Ru2Si in Pnma
functional: TASK
remark: not checked against measurements
ρ₀λ product along a (constant mean free path approximation): 15.9 ×10⁻¹⁶ Ω m²
ρλ along the b axis at constant λ: 9.15 ×10⁻¹⁶ Ω m²
product of bulk resistivity and electron mean free path for current along c, with constant mean free path: 13.9 ×10⁻¹⁶ Ω m²
ρλ averaged over directions at constant λ: 12.3 ×10⁻¹⁶ Ω m²

FKNb<sub>4</sub>O<sub>5</sub> in P4/mmm, r2SCAN structure
functional: hybrid DFT (HSE06)
ρ₀λ product along a (constant mean free path approximation): 27.7 ×10⁻¹⁶ Ω m²
product of bulk resistivity and electron mean free path for current along c, with constant mean free path: 335 ×10⁻¹⁶ Ω m²
ρ×λ figure of merit (constant mean free path, from the isotropic average of the conductivity tensor): 39.9 ×10⁻¹⁶ Ω m²